[MACE-MPA-0 (machine-learned potential)] monoclinic AgCu2AsSe3S (Cm): lowest ω_opt(Γ) (< 0 if imaginary) = 40.30 1/cm
[SevenNet-l3i5+D3(BJ) (machine-learned potential)] alpha-krypton(II) fluoride (I4/mmm), at 1 GPa: lowest ω_opt(Γ) (< 0 if imaginary) = 113.3 1/cm
[GGA-PBEsol] Na2LiTiCl6 (P-3m1): lowest ω_opt(Γ) (< 0 if imaginary) = -72.56 1/cm
[r²SCAN] hexagonal UReB3 (P63/mmc), +1.2% biaxial strain in the (0001) plane: lowest ω_opt(Γ) (< 0 if imaginary) = 120.9 1/cm